Simulation summary

According to HSE06 on r2SCAN geometries, an excess Mo atom in non-crystalline Ta3N5 (net charge +6, Fermi energy at midgap, cell average over ground-state sites) (remark: not checked against measurements; a learned potential made the glass) has a solution energy (against a free Mo atom) of -8.71 eV.
According to r2SCAN on r2SCAN+rVV10 geometries, the reaction Al-O + HF → Al-F + H-O of one molecule with one Al-O bond in amorphous MgAl2O4 (lowest found in a search over such bonds) (remark: the same calculation in r2SCAN+rVV10 missed its lab check on reaction energies; a learned potential made the glass; the search is unsure in glasses with a metal; the attacked bond doesn't fully break; includes a lasting rearrangement of the glass) has a reaction energy (from the free gas and the empty glass, negative if favourable) of -2.01 eV.
According to HSE06 hybrid DFT, N_i in bixbyite In2O3 (charge +2, spin 1/2, about C1 symmetry, nucleus: In with 6 O at 2.10 to 2.27 Å, 2.85 Å from the atom with the most spin) has a quadrupole coupling eQVzz/h of ¹¹⁵In of 215 MHz, a field-gradient asymmetry η of 0.06, a net spin on the atom (in its Voronoi cell) of 0.004 electrons, a net s spin on the atom (in its PAW sphere) of 0.002 electrons, a net p spin on the atom (in its PAW sphere) of 0.001 electrons and a net d spin on the atom (in its PAW sphere) of 0.001 electrons.
At the r2SCAN meta-GGA level, C on O's site next to Ga on Zr's site in monoclinic ZrO2 in P21/c (charge +3, on the O site with 3 Zr at 2.05 to 2.16 Å, atom: O with 1 C at 1.28 Å and 2 Zr at 2.17 to 2.43 Å, 1.3 Å from the defect) shows a Bader charge of O (ground state) of -1.29 e and a change in the Bader charge of O (from the perfect crystal) of 0.01 e.
At the ωB97M-V/C-PCM//B3LYP-D4 level, the aqueous cleavage of the Si-O bond of Si(OH)3-OB(OH)2 (a cluster model of borosilicate glass) by OH⁻ with N(CH3)4⁺ (associative mechanism, 3 additional explicit waters, preformed etchant complex at 1 mol/L) (remark: this method missed its lab check) shows a Gibbs energy of the reactant complex relative to the separated reactants (25 °C) of -38.3 kJ/mol, a Gibbs energy of the first transition state relative to the separated reactants (Si-O forms and 2 H transfers, 25 °C) of 13.9 kJ/mol, a Gibbs energy of the intermediate relative to the separated reactants (adduct, 25 °C) of -16.6 kJ/mol, a Gibbs energy of the second transition state relative to the separated reactants (Si-O breaks, 25 °C) of 3.0 kJ/mol and a Gibbs energy of the product complex relative to the separated reactants (25 °C) of -39.7 kJ/mol.
At the r2SCAN+rVV10 level, a W adatom on Mg(0001) (remark: this method missed its lab check on barriers; the adatom is metastable, as it's lower once it enters or rearranges the surface) shows a hopping diffusion barrier in the easiest direction of 0.055 eV.
At the PBE0-D3(BJ)//ωB97X-D3(BJ) level, the entrance-channel complex of gas-phase protonolysis, WOF4 + (CH3)3CNH2 → WO((CH3)3CNH)F3 + HF (singlet spin state) (remark: not checked against measurements) shows an enthalpy at 298 K relative to the separated reactants of -113.9 kJ/mol.
At the TASK level, an O vacancy with 2 N in place of 2 O beside it near the interface of amorphous ZrO2 on amorphous Al2O3 (0.1 Å into the amorphous Al2O3 from interface 1) (remark: one site in one model; shallow levels aren't counted; involves a charge at which two N have bonded as N2 or its anion; a nearby site is lower; a lower state of another sort isn't counted; the defect moves or rebonds away from this site; includes a wider rearrangement of the stack) shows a stable charge with the Fermi level at the VBM of amorphous ZrO2 of 6 e and a stable charge with the Fermi level at the CBM of amorphous ZrO2 of -2 e.
At the r2SCAN meta-GGA level, an excess Ti atom in non-crystalline Si4O5N2 (net charge 0, mean of per-cell minimum-energy sites) (remark: this method missed its lab check; a learned potential made the glass) shows a distance from Ti to its nearest atom of 1.92 Å.
According to r2SCAN meta-GGA, Rh_Ti in tetragonal O3SrTi in I4/mcm, tetragonal (net charge -1 e) (remark: such values missed their lab check) has an initial-state O 1s binding-energy shift from the perfect crystal (mean over 6 atoms 2.0 Å from the defect's centre) of 0.36 eV.
At the LC-ωPBE-D3(BJ)/SMD//B3LYP-D4 level, the aqueous cleavage of the Si-N bond of SiF3-N(SiH3)2 (a cluster model of silicon nitride) by acetic acid (3 further explicit waters, etchant at 1 mol/L, associative path) (remark: this method missed its lab check; no saddle was found, so a constrained structure stands in for it) shows a Gibbs energy of the first transition state relative to the separated reactants (Si-O forms, 25 °C) of 34.1 kJ/mol.
At the HSE06 ΔSCF level, an O atom (bonded to 2 Si at 1.62 to 1.66 Å with an angle of 136°; 5.9 Å from the defect's centre; 0.2 Å into the amorphous SiO2 from the interface) at interstitial H (charge -1; 0.3 Å into the Si from the interface) in a stack of SiO2 on Si(110) (remark: atoms' shifts narrowly missed their lab check; one small model of the interface) shows a core-level O 1s binding-energy shift (relative to the mean line inside the amorphous SiO2 without the defect) of -1.32 eV.
At the harmonic transition-state theory on RPBE//rev-vdW-DF2 level, CO2(ads) → CO(ads) + O(ads) on the Ir(100) surface shows a log10 of the backward rate constant in s⁻¹ (300 °C, per site at unit coverages) of 1.6 and a log10 of the reaction probability per collision from the gas (300 °C) of -9.3.
At the r2SCAN ΔSCF level, an O atom (neighbours Ga at 1.84 Å (which has 4 O), Zn at 1.87 Å (4 O), In at 2.19 Å (6 O); 2.65 Å from the defect) at an O vacancy (charge +2; the missing O was bonded to 2 In and 1 Zn; nearest metals In at 2.3 Å, In at 2.5 Å, Zn at 2.8 Å, Ga at 2.9 Å and Ga at 3.0 Å) in non-crystalline In–Ga–Zn oxide with [In]:[Ga]:[Zn] = 2:1:3 (remark: not checked against measurements; a learned potential made the glass; without the cell's charged background, about 0.2 eV higher per unit of positive charge) shows a core-level O 1s binding-energy shift (relative to its element's mean in the defect-free film) of 0.35 eV.
According to PBEsol ΔSCF on r2SCAN+rVV10 geometries, an O atom (bonded to C, and to Pt of the surface) of intact adsorbed HCOOH on adsorbate-free Pt (111) facet (adsorption density 0.94 nm⁻²) has a core-level O 1s binding energy (from the Fermi level, calibrated to one measured line) of 531.95 eV.
At the LDA on r2SCAN+rVV10 geometries level, an unsupported 6-cation-layer slab model of the rutile (P42/mnm) TiO2 (110) surface (2×1, bare, 1 Al for Ti and 1 interstitial H per cell (38 Å²), dopants in the cation layer just beneath the outermost one) (remark: the same calculation in r2SCAN+rVV10 missed its lab check) shows a segregation energy from the film's middle (negative if favorable) of -0.161 eV per Al.
At the PBEsol (partly with r2SCAN force constants) + T-matrix and Boltzmann transport level, H_Se in SeZn (charge state +1, off-center H, free-carrier scattering neglected, defect concentration 1×10²⁰ cm⁻³) (remark: the same calculation in r2SCAN missed its lab check on dopants that give free carriers) shows a mean phonon-defect scattering rate from the mass change alone (0.5 THz) of 0.026 ns⁻¹, a mean phonon-defect scattering rate from the mass change alone (1 THz) of 0.45 ns⁻¹, a mean phonon-defect scattering rate from the mass change alone (1.5 THz) of 2.8 ns⁻¹, a mean phonon-defect scattering rate from the mass change alone (2 THz) of 13 ns⁻¹ and a mean phonon-defect scattering rate from the mass change alone (3 THz) of 36 ns⁻¹.
At the rev-vdW-DF2//r2SCAN+rVV10 level, initially bare rutile GeO2(110), after adsorbing 1.9 HCl per nm² (1.07 nm² cell) (remark: sensitive to the slab's thickness) shows a shift of the vacuum level from the unmodified surface (against the potential deep in the slab) of -0.20 eV.
According to HSE06 hybrid DFT, interstitial oxygen near the interface between amorphous Al2O3 and the underlying amorphous In3GaZn2O8 (a-In3GaZn2O8, 6.2 Å from interface 2, neighbours 1 In + 2 O at q = +2, 2 In + 1 Zn at q = -2) (remark: one site in one model; not converged with the cell's size; this method missed its lab check) has an effective correlation energy U (charge +1) of -0.07 eV.
According to r2SCAN meta-GGA, the (Ca_Al + Zn_Al) complex in AlN (minimum-energy configuration at every charge state) (remark: the spin is unsure; not checked against measurements) has a lowest principal value of the elastic dipole (positive if it expands the crystal) (charge +1, Fermi level at the valence band top) of 18.2 eV, a middle principal value of the elastic dipole (positive if it expands the crystal) (charge +1, Fermi level at the valence band top) of 20.1 eV and a highest principal value of the elastic dipole (positive if it expands the crystal) (charge +1, Fermi level at the valence band top) of 22.0 eV.
According to HSE06 on r2SCAN+rVV10 geometries, Pbcn-phase HfO2 with Gd substituting 6.25% of the cations, compensated by O vacancies at 1.56% of O sites (-2% biaxial strain relative to the polar phase's (001) plane, lowest-energy orientation for this phase, one Hf30Gd2O63 SQS cell) (remark: not checked against measurements) has an energy relative to the polar Pca21 film of -11.0 meV per formula unit.
According to GGA-PBEsol, hexagonal CSi in P6_3mc, hexagonal (6H, uniaxial tensile stress along [2-1-10]) has a true tensile stress (at 15% tensile strain) of 45.7 GPa, a true tensile stress (at 17.5% tensile strain) of 49.3 GPa, a true tensile stress (at 20% tensile strain) of 51.8 GPa, a true tensile stress (at 22.5% tensile strain) of 53.4 GPa, a true tensile stress (at 25% tensile strain) of 54.3 GPa and a true tensile stress (at 27.5% tensile strain) of 54.9 GPa.
At the HSE06 hybrid DFT level, Bi on P's site in InAlP2 in P-4m2 (remark: not converged with the cell's size) shows a zero phonon line (electron capture at charge +1) of 2.06 eV, a relaxation energy (electron capture at charge +1) of 0.25 eV, a mean phonon energy (electron capture at charge +1) of 29 meV, a lower bound on the Huang Rhys factor (electron capture at charge +1) of 8.9, a classical barrier to nonradiative capture (electron capture at charge +1) of 3.21 eV and an emission peak if radiative (electron capture at charge +1) of 1.81 eV.
At the HSE06 on r2SCAN+rVV10 geometries level, tetragonal P42/nmc ZrO2 with In substituting 6.25% of the cation sites and charge-compensating vacancies on 1.56% of the O sites (+2% biaxial strain relative to the polar phase's (111) plane, lowest-energy orientation for this phase, one Zr30In2O63 SQS cell) (remark: not checked against measurements; the tetragonal cell is distorted, and is tetragonal only on average) shows a highest filled level relative to the polar Pca21 film's (aligned at the anions) of -0.02 eV and a lowest empty level relative to the polar Pca21 film's (aligned at the anions) of 0.08 eV.